{"formula": "SrIn2As2", "sg": "P63/mmc", "xc": "Boltzmann equation in r2SCAN", "remark": "without scattering by electrons", "ratio of largest to smallest principal lattice thermal conductivity at 300 K from the phonon Boltzmann equation at the r²SCAN level": 1.37, "r2SCAN BTE phonon thermal conductivity κph in the direction of poorest heat conduction at 300 K [W/m·K]": 4.06, "average lattice thermal conductivity at 300 K (r2SCAN) [W/m·K]": 5}
{"formula": "HfSnO₄ (hafnium tin oxide)", "sg": "Cmmm", "xc": "r2SCAN+U", "theoretical band gap [eV]": 3.05}
{"formula": "Mg₃Se₂S", "sg": "P3̄m1", "case": "temperature: 300, mass of: S, mass: 79.0", "xc": "Boltzmann equation in r2SCAN, with S's mass set to 79", "off-diagonal share of the phonon thermal conductivity at 300 K from r2SCAN Boltzmann transport with one atomic species assigned a different mass [%]": 4.19, "4-phonon to total scattering rate ratio τ_4ph⁻¹/τ_tot⁻¹ for heat-carrying modes with one element's mass rescaled (phonon BTE, r2SCAN, 300 K) [%]": 12.2, "mean free path Λ50 at which the normalized cumulative κ_lat reaches 0.5 (r²SCAN BTE, one element's mass modified, T = 300 K) [nm]": 20.9, "lattice thermal conductivity along the a axis at 300 K from the Boltzmann transport equation in r2SCAN with the atomic mass of one element changed [W/m·K]": 5.91, "b-direction κph at 300 K from the Peierls–Boltzmann equation at the r²SCAN level, with one element assigned a different atomic mass [W/m·K]": 5.91, "phonon thermal conductivity in the c direction at 300 K from the BTE with r2SCAN force constants and one element assigned a different mass [W/m·K]": 6.87}
{"formula": "1T-SiS₂", "sg": "P3̄m1", "xc": "r2SCAN+rVV10", "MFP below which phonons contribute 50% of κ_lat at 300 K (r²SCAN, BTE) [nm]": 29.9, "Γ_4ph/Γ_total of heat-carrying phonons at 300 K (r2SCAN, BTE) [%]": 4.0}
{"formula": "galenobismutite (Bi₂PbS₄)", "xc": "strained cells' levels (r2SCAN, without spin-orbit coupling)", "electron DP constant [eV]": 1.9}
{"formula": "Pb₂CrO₅ (lead chromium oxide)", "sg": "C2/m", "case": "compare: mixture", "xc": "PBEsol against the same mixture relaxed again", "E(compound) − E(competing-phase mixture) in PBEsol [meV/atom]": -315}
{"formula": "BaFeF₄ (barium iron fluoride)", "sg": "Cmc2₁", "xc": "r2SCAN", "shear modulus of elasticity [GPa]": 23, "Young's modulus E [GPa]": 62}
{"formula": "Ce₄Ge₅Si₂", "sg": "P2/m", "xc": "r2SCAN", "shear modulus of elasticity [GPa]": 47, "Young's modulus E [GPa]": 117}